Computed values

monoclinic HfO₂ (space group P2₁/c, no. 14), Hᵢ–Zr_Hf complex, net spin 0 μB at charge +1 and 1 μB at charge 0
functional: HSE06
remark: one charge is never the lowest (negative U); the host also self-traps holes; such energies were too low in their lab check
vertical luminescence energy for valence-band hole capture, initial defect charge 0: 4.18 eV